Computed values

| formula | space group | system | method | result |
|---|---|---|---|---|
| orthorhombic Zn2CdSe3 | Cmc21, No. 36 | - | PET-OMat-S (machine-learned potential) | mixing energy relative to CdSe and ZnSe in the P63mc structure 3.645 meV atom⁻¹ |
| Hg6S3SeTe2 | P3m1 | - | PET-OMAD-S (machine-learned potential) | single-crystal elastic constant C44 11.40 GPa; Poisson's ratio (Voigt–Reuss–Hill average) 0.376; longitudinal wave velocity of the polycrystalline aggregate 2.886 km s⁻¹; polycrystalline transverse sound velocity 1.286 km s⁻¹; θD^el 140.9 K |
| SnZnSe2 | P63mc | on the lattice of SnZnS2 | r2SCAN+rVV10 | lowest ω_opt(Γ) (< 0 if imaginary) 21.19 cm-1 |
| monoclinic ordered Fr2Se0.5S2.5 | Cm, No. 8 | - | PET-MAD-S 1.6 (machine-learned potential) | volume 37.7 Å³ per atom |